Simulation summary

aqueous [Cd(C2H4NO2)(H2O)4]⁺ (octahedral, singlet, ligand bound by 1 amine N and 1 carboxyl O; ligand, in any protonation state: glycinate) was studied in B3LYP-D4/C-PCM with no outer waters, where its highest harmonic frequency equals 3830 cm⁻¹.
Within PBE0-D3(BJ), the gas-phase reaction SiPh(OMe)3 + HF → SiF(OMe)3 + C6H6 (remark: not checked against measurements) is found to have an enthalpy of reaction at 298 K of -134.4 kJ mol⁻¹ and a ΔS$_{rxn}$ at 298 K and 1 bar of 7 J/(mol K).
CFI$_{2}$⁺ formation from gas-phase CHFI$_{2}$ (e⁻ + CHFI$_{2}$ → CFI$_{2}$⁺ + H + 2e⁻) was studied in r2SCAN-D4//ωB97X-D3(BJ), where its minimum energy thermochemically required for the reaction at 0 K equals 11.45 eV.
dissociative electron attachment to gas-phase GeH$_{3}$Cl yielding GeH$_{3}$⁻ + Cl was studied in r2SCAN-D4//ωB97X-D3(BJ) (remark: not checked against measurements), where its minimum energy thermochemically required for the reaction at 0 K equals 2.47 eV.
Within transition-state theory on optB88-vdW//r2SCAN+rVV10, the reaction O-[C3H9Si]* + Ru(EtCp)2 → O-Ru(EtCp)* + [C3H9Si]EtCp (Ru(EtCp)2 = bis(ethylcyclopentadienyl)ruthenium) at a full inhibitor layer of (diethylamino)trimethylsilane (bound by SiMe3(NEt2) + H* → SiC3H9* + C4H11N; 0.7 per nm²) on methylated amorphous SiO$_{2}$ with 2.8 Si-CH$_{3}$/nm² and 1.4 OH/nm² (model of SiOCH) (cell footprint 1.45 nm², gas pressure set to 10 Pa) (remark: not checked against measurements; from a constrained structure, not a true saddle; one patch of a glass that a learned potential made; the slab may have a lower form; with estimated vibrations) is found to have a log10 k$_{fwd}$ (k$_{fwd}$ in s⁻¹, adsorbed reactant) at 250 °C of -28.6.
Within r2SCAN, a Ga atom (bonded to 5 O at 1.90 to 2.04 Å) in amorphous indium gallium zinc oxide with an atomic ratio of In:Ga:Zn = 1:1:2 (undefected host, quenched structure no. 4) (remark: such values missed their lab check; a learned potential made the glass) is found to have a ⁷¹Ga QCC (C_Q) of -11.5 MHz and an EFG asymmetry parameter η of 0.65.
Within r2SCAN+rVV10//rev-vdW-DF2, the Rh(CH$_{2}$CHCH$_{2}$)(CO)$_{2}$ + O → Rh(CO)$_{2}$ + CH$_{2}$CH(CH$_{2}$)O reaction with all species adsorbed on Rh(211) (remark: this method puts whole depositions too far uphill; the slab's lower magnetic state isn't used) is found to have a reaction energy at infinite separation of the adsorbed species of 1.00 eV.
A surface Ru atom (bonded to 6 Al and 4 Ru, and to Cl of the adsorbate; level with the adsorbate-free surface's top heavy atom; one of 2 alike) beside reacted InCl3 (split into ClIn (on Ru) and 2 × Cl (on Al and Ru)) on clean (110)-oriented RuAl surface (θ = 1.00 nm⁻²) was studied in RPBE ΔSCF on r2SCAN+rVV10 geometries (remark: its lab check passed, but had no case like this; its calibration, in a metal, may not carry over; other products may be lower), where its Ru 3d5/2 core-level binding energy relative to E$_{F}$ (calibrated against one experimental peak) equals 278.70 eV.
Within HSE06-D3(BJ)//r2SCAN+rVV10 with a CCSD(T) cluster correction, the reaction H2(g) + Cl* → H* + HCl(g) (exchange with a surface group; the two bonds swap partners) at a surface C atom on otherwise H-covered 4H-SiC(000-1) (a neighbouring C bears H, 0.98 nm² cell) (remark: not checked against measurements) is found to have a binding energy before reaction (negative if bound) of -0.07 eV, a reaction energy from separated reactants to separated products of -0.67 eV, an E(adsorbed products) − E(separated reactants), before desorption of -0.84 eV and a desorption energy of the gaseous product of 0.18 eV.
the reaction Al(N(CH3)2)I2* → AlI2* + N(CH3)2* on Al-terminated θ-CuAl2(001) was studied in rev-vdW-DF2 (remark: this method puts whole depositions too far uphill), where its reaction energy at infinite separation of the adsorbed species equals 0.29 eV.
Within r2SCAN, the Ta$_{\mathrm{Ga}}$ defect in zinc blende AsGa [F$\bar{4}$3m] (charge q = 0, 2S = 2) is found to have a distance of the tantalum atom from its nominal lattice position of 0.00 Å.
H-terminated Ge(100)-(2×1) (one H per dimer atom) was studied in r2SCAN ΔSCF on r2SCAN+rVV10 geometries (remark: a 3p hole stands in for the 3d one), where its bulk-like Ge 3d5/2 binding energy at about 4 Å depth (vacuum-level reference, calibrated using one measured line) equals 33.66 eV.
The ligand transfer O* + NbCl5 → O-NbCl4* + Cl*, which hands Cl to a top Hf atom (originally bonded to 5 O) on bare a-HfO$_{2}$ (periodic surface cell, 1.19 nm² in area) was studied in HSE06-D3(BJ)//r2SCAN+rVV10 (remark: not checked against measurements; one patch of a glass that a learned potential made; the ligand ends on another atom), where its reaction energy ΔE = E(product) − E(separated reactants), most favorable site found equals -4.22 eV.
Within PBEsol, Mo self-diffusion (bulk) (remark: the same calculation in r2SCAN missed its lab check) is found to have an Arrhenius activation energy for diffusion, including any point-defect formation term of 4.22 eV.
Within DD-PBE0 on HSE06 geometries, the Nb$_{\mathrm{i}}$ defect in diamond cubic Si (charge +1, spin 1, about C3v symmetry, nucleus: Si with 4 Si at 2.35 to 2.44 Å and 1 Nb at 2.75 Å, 2.75 Å from the atom with the most spin, mean of 3 alike) (remark: sensitive to the k-mesh; the isotropic part lacks core polarization) is found to have an A$_{iso}$(²⁹Si) of -2.88 MHz and a silicon-29 dipolar hyperfine coupling constant (A∥ − A$_{iso}$)/2 of -6.87 MHz.
the P21/c monoclinic phase of HfO$_{2}$ with La dopants at 6.25% of cation sites and charge-neutralizing O vacancies at 1.56% of sites (epitaxial constraint: polar phase (001), biaxial strain -2%, orientation of lowest energy for this phase, 1 SQS, Hf$_{30}$La$_{2}$O$_{63}$) was studied in r2SCAN+rVV10 (remark: not checked against measurements), where its mean static dielectric constant at fixed strain equals 17.3, its static κ normal to the film at fixed strain, long axis out-of-plane, 2-fold axis in-plane equals 15.5, its tr(ε$_{∞}$)/3 equals 4.62, its lowest eigenvalue of the clamped static dielectric tensor equals 15.0, its ε$_{2}$^S (static, ε$_{1}$^S ≤ ε$_{2}$^S ≤ ε$_{3}$^S, principal values) equals 18.1 and its maximum principal value of the clamped static dielectric tensor (constant strain) equals 18.8.
CoO [R3m] was studied in rev-vdW-DF2 (remark: has imaginary modes; open d shells are described poorly without a U), where its energy change on transforming this structure into a R$\bar{3}$m polymorph equals 0.051 eV per atom and its energy change on transforming this structure into a P63mc polymorph equals 0.038 eV per atom.
Within r2SCAN ΔSCF on r2SCAN+rVV10 geometries, a surface In atom (bonded to 4 O, and to Cl of the adsorbate; 0.9 Å below the adsorbate-free surface's top heavy atom; one of 2 alike) beside the adsorbed product of the step MoO2Cl2 → MoO2Cl* + Cl* on adsorbate-free In$_{2}$O$_{3}$(111) in the bixbyite structure (θ = 0.56 nm⁻²) (remark: its lab check passed, but had no case like this; the product may have lower forms) is found to have a ΔE$_{B}$(In 3d5/2) relative to the substrate line of 0.49 eV, an In 3d5/2 BE shift from the substrate line (initial-state part only) of 0.43 eV and a final-state term of ΔE$_{B}$(In 3d5/2) relative to the substrate peak of 0.06 eV.
Within rev-vdW-DF2 on r2SCAN+rVV10 geometries, one sodium atom on an unsupported, defect-free monolayer of 1H-WS$_{2}$ (remark: the same calculation in r2SCAN+rVV10 missed its lab check) is found to have an E$_{bind}$ at the most favourable binding site, free-atom reference, positive when bound of 0.76 eV and an E$_{TS}$ (through-sheet penetration, free atom = 0) of 8.03 eV.
Within HSE06, Mg on Si's site in beta-Si3N4 [P63/m] (charge 0, spin 1, about Cs symmetry, nucleus: N with 2 Si at 1.73 Å and 1 Mg at 2.02 Å, 3.09 Å from the atom with the most spin) is found to have an isotropic part of the nitrogen-14 hyperfine tensor of 10.5 MHz, a ¹⁴N anisotropic hyperfine constant b (A∥ = a + 2b) of 16.8 MHz, an e²Qq/h (¹⁴N) of 4.48 MHz, an EFG asymmetry parameter η of 0.70, a Voronoi spin population of the atom of 0.708 electrons and a s-orbital spin population in the atom's PAW sphere of 0.016 electrons.
The reaction SiH3(nBu) → C4H11Si* + H* (by C-H scission; SiH3(nBu) = butylsilane) on clean Ru(0001) surface (1.01 nm² of surface per supercell) was studied in optB88-vdW//r2SCAN+rVV10 (remark: not checked against measurements; other bonds change too), where its reaction energy from the separated reactants to the adsorbed products equals -2.18 eV.
Within r2SCAN, lithium-intercalated graphite (C$_{6}$Li) (remark: not checked against measurements) is found to have a contribution of open sheets to the total Fermi surface area of 100 %.
An O atom (bonded to 1 In and 3 Zn; 2.37 Å from the defect) at an O vacancy holding one H (charge -1; as H on metal; the missing O was bonded to 1 In, 1 Ga and 2 Zn; nearest metals Zn at 1.9 Å, Ga at 1.9 Å, In at 2.3 Å, Zn at 2.4 Å and Ga at 3.5 Å) in a-InGaZnO$_{4}$ (low density, 5.53 g/cc) was studied in HSE06 on r2SCAN geometries (remark: such values missed their lab check; a learned potential made the glass; it may ionize in a larger cell; metals trap two of the electrons, and in HSE06 such forms are almost never as stable as charge +1; the sign means little, as η is near 1), where its oxygen-17 quadrupolar coupling C_Q equals 0.89 MHz.
Within r2SCAN, an added Cu atom in a-W$_{39}$Si$_{23}$N$_{38}$ (initial guess: largest voids, structure relaxed, mean across sites) (remark: not checked against measurements; a learned potential made the glass) is found to have a solution energy relative to bulk Cu of 0.33 eV.